Simulation summary

* CCHCHCHCHC(a) → CCHCHCCHC(a) + H(a) on RuAl(110)-Al/Ru: harmonic transition-state theory on r²SCAN+rVV10//rev-vdW-DF2 (remark: the same calculation in rev-vdW-DF2 missed its lab check on barriers; the slab's lower magnetic state isn't used) lg(k_fwd/s⁻¹) at 200 °C 5.6, lg(k_fwd/s⁻¹) at 300 °C 7.0, lg(k_fwd/s⁻¹) at 400 °C 7.9, lg(k_rev/s⁻¹) at 300 °C, site-normalised, unit coverages 6.2
* zircon (ZrSiO₄), pair made of Zr-site La and a H interstitial defect (La(Zr)–Hᵢ), charge -1, spin 1/2, about C1 symmetry, nucleus: O with 1 H at 0.99 Å, 1 Si at 1.68 Å, 1 Zr at 2.36 Å and 1 La at 2.57 Å, 2.36 Å from the atom with the most spin: r²SCAN on HSE06 geometries (remark: this charge is never the stable one; in a test radical the isotropic part was over 25% off the all-electron value) isotropic ¹⁷O hyperfine constant A_iso 1.25 MHz, anisotropic ¹⁷O hyperfine coupling constant b (A∥ = a + 2b) -0.62 MHz